{"formula": "wolfram (W)", "sg": "Im3̄m", "case": "solute element Ru at the (110)-oriented free surface, stepped (5 4 1̄) surface without reconstruction, 11.6 Å terraces, step edges parallel to [11̄1] and decorated with Ru adatoms 8.2 Å apart", "xc": "GGA-PBEsol", "remark": "converged only to about 0.04 eV", "change in the work function from the clean surface's [eV]": -0.06}